Crystal  Space group  Theory  Result
PbSnF8  C2/m, monoclinic  r²SCAN  volume 14.5 Å^3/atom
KAl(OH)4  I4_1/a, tetragonal  r²SCAN  density 2.00 g/cc; cohesion energy 4.29 eV atom⁻¹